Cu2SSe in P4mm was studied in DFT-LDA, where its ΔE_f equals -0.1 eV atom⁻¹.